Computed values

With ωB97X-D3(BJ), we obtain for the gas-phase protonolysis TS for Pt(CH₂CHCH₂)₂ + CH₃CH₂OH → Pt(CH₂CHCH₂)(CH₃CH₂O) + CH₃CHCH₂ (along the singlet reaction coordinate) an imaginary frequency magnitude of 1267 1/cm and a net charge of the first reactant fragment from Hirshfeld population analysis of 0.09 e. With ωB97X-D3(BJ), we obtain for the transition state for the protolysis reaction NbF₅ + CH₃C(O)OH → Nb(CH₃C(O)O)F₄ + HF in the gas phase (along the singlet reaction coordinate) an imaginary frequency magnitude of 182 1/cm and a net charge of the first reactant fragment from Hirshfeld population analysis of 0.02 e. With ωB97X-D3(BJ), we obtain for the first-order saddle point along the gas-phase oxidative-addition pathway from Pt(CH₃)₂(CO)₂ + GeH₄ to PtH(GeH₃)(CH₃)₂(CO)₂ (along the singlet reaction coordinate) an imaginary frequency magnitude of 226 1/cm and a net charge of the first reactant fragment from Hirshfeld population analysis of 0.04 e. Calculations on the transition state of the gas-phase ligand exchange Ru(CH3)Cp(CO)2 + AlCl3 → Ru(CH3)Cl(CO)2 + AlCpCl2 (step 1 of 2 along the singlet reaction coordinate) with ωB97X-D3(BJ) yield an imaginary frequency magnitude of 125 1/cm and a net charge of the first reactant fragment from Hirshfeld population analysis of 0.29 e. With ωB97X-D3(BJ), we obtain for the transition state of the gas-phase protolysis SiH(CH3)3 + CH3CH2OH → Si(CH3)3(OCH2CH3) + H2 (singlet path) an imaginary frequency magnitude of 884 1/cm, a d(Si–H) of the additional bond between the reactants of 1.98 angstrom, a Mayer bond order (MBO) of the additional Si–H bond linking the reactants of 0.16 and a net charge of the first reactant fragment from Hirshfeld population analysis of -0.12 e. With ωB97X-D3(BJ), we obtain for the gas-phase protonolysis TS for Ti(OH)F₃ + H₂O → Ti(OH)₂F₂ + HF (along the singlet reaction coordinate) an imaginary frequency magnitude of 553 1/cm and a net charge of the first reactant fragment from Hirshfeld population analysis of -0.07 e. With ωB97X-D3(BJ), we obtain for the transition state of the gas-phase ligand exchange Ru(CH3)Cp(CO)2 + GeH4 → RuHCp(CO)2 + GeH3CH3 (step 2 of 2 along the singlet reaction coordinate) an imaginary frequency magnitude of 61 1/cm, a d(Ru–Ge) of the additional bond between the reactants of 2.54 angstrom, a Mayer bond order (MBO) of the additional Ru–Ge bond linking the reactants of 0.52 and a net charge of the first reactant fragment from Hirshfeld population analysis of -0.02 e. With ωB97X-D3(BJ), we obtain for the transition state of the gas-phase oxidative addition Ru(chd)(CO)2 + PH3 → RuH(PH2)(chd)(CO)2 (singlet path, step 2 of 2; chd: 1,3-cyclohexadiene) an imaginary frequency magnitude of 281 1/cm and a net charge of the first reactant fragment from Hirshfeld population analysis of 0.18 e. Calculations on the gas-phase silylation TS for Al(CH₃)₂Cl + Si₂Cl₆ → Al(SiCl₃)(CH₃)₂ + SiCl₄ (along the singlet reaction coordinate) with ωB97X-D3(BJ) yield an imaginary frequency magnitude of 135 1/cm, a d(Al–Cl) of the additional bond between the reactants of 2.42 angstrom, a Mayer bond order (MBO) of the additional Al–Cl bond linking the reactants of 0.47 and a net charge of the first reactant fragment from Hirshfeld population analysis of 0.07 e. Calculations on the transition state of the gas-phase protolysis TaF5 + CH3C(O)OH → Ta(CH3C(O)O)F4 + HF (singlet path) with ωB97X-D3(BJ) yield an imaginary frequency magnitude of 183 1/cm and a net charge of the first reactant fragment from Hirshfeld population analysis of -0.04 e. With B3LYP-D4/C-PCM, we obtain for the first transition state in the aqueous cleavage of the In-O bond of [In(OH)3-OSi(OH)3]⁻ (a cluster model of a silicate of In) by HF (3 further explicit waters, etchant at 1 mol/L, a path on which the metal first binds the new group; at this point: In-F forms) an imaginary frequency magnitude of 95 1/cm. With ωB97X-D3(BJ), we obtain for the WO₂Cl₂ + In(CH₃)₃ → WO₂(CH₃)Cl + In(CH₃)₂Cl TS (ligand exchange, gas phase) (along the singlet reaction coordinate) an imaginary frequency magnitude of 94 1/cm, a d(O–In) of the additional bond between the reactants of 2.41 angstrom, a Mayer bond order (MBO) of the additional O–In bond linking the reactants of 0.15 and a net charge of the first reactant fragment from Hirshfeld population analysis of 0.08 e.